Q: What does r²SCAN on HSE06 geometries give for an O interstitial adjacent to substitutional Zr on the Hf site in m-HfO₂ (charge -1, spin 1/2, about C1 symmetry, nucleus: Hf with 7 O at 2.05 to 2.24 Å, 3.18 Å from the atom with the most spin) (remark: this charge is never the stable one; the isotropic part lacks core polarization)?
A: The ¹⁷⁷Hf Fermi contact hyperfine interaction is -11.2 MHz and the ¹⁷⁷Hf anisotropic hyperfine parameter b (A∥ = a + 2b) is -0.38 MHz.